{"compound": "TiNa₂Cl₄", "space_group": "#55", "method": "r²SCAN+U+rVV10", "degree of spin polarisation of a current flowing in the best direction [%]": 0.0, "maximum altermagnetic spin splitting [eV]": 0.00, "average AM spin splitting [eV]": 0.000, "stabilization energy of the best altermagnetic state over the best non-altermagnetic state [meV per magnetic atom]": -9.6}
{"compound": "KFeO2", "space_group": "Pna21", "system": "transition: Néel", "method": "r²SCAN+U fit to orders, Monte Carlo", "T_N (fit to magnetic configurations) [K]": 784, "measured": "KFeO2 (Pbca): Néel temperature 983 K"}
{"compound": "ZnMn₂Sr₃P₄", "space_group": "#156", "method": "r²SCAN+rVV10", "density [g/cm^3]": 3.92, "cohesive energy of the solid [eV/atom]": 3.81, "density of states at the Fermi level [per eV per atom]": 0.10}
{"compound": "KBeP", "space_group": "P4/nmm", "method": "r²SCAN+rVV10", "modulus of rigidity (G) [GPa]": 24.9, "modulus of elasticity [GPa]": 59.7}
{"compound": "SrP₂N₄", "space_group": "#182", "method": "DFT-PBE", "density [g/cm^3]": 3.84, "cohesive energy of the solid [eV/atom]": 5.02}
{"compound": "AlSc₄As", "space_group": "#107", "method": "DFT (r2SCAN)", "density [g/cm^3]": 3.67, "formation energy with respect to competing phases [meV atom⁻¹]": 91, "cohesive energy of the solid [eV/atom]": 4.41, "density of states at the Fermi level [per eV per atom]": 0.89}
{"compound": "V₂NbO₆", "space_group": "#31", "method": "PBE+U", "largest site-resolved magnetic moment [μB]": 1.18, "magnetization [T]": 0.35, "absolute DOS spin polarization at E_F [%]": 100}
{"compound": "chalcopyrite magnesium silicon arsenide", "space_group": "#122", "method": "r²SCAN+rVV10", "density [g/cm^3]": 3.62, "formation energy with respect to competing phases [meV atom⁻¹]": -21, "cohesive energy of the solid [eV/atom]": 3.60}